Task: estimate the r²SCAN result for Mg diffusing interstitially in TaN (P-6m2, no. 187).
Answer: q_Bader(Mg) at the transition state 1.53 e, transition-state magnesium magnetic moment 0 μ_B, transition-state relaxation volume 22.0 Å^3, shortest Mg-N interatomic distance at the saddle point 1.82 Å and shortest Mg-Ta interatomic distance at the saddle point 2.30 Å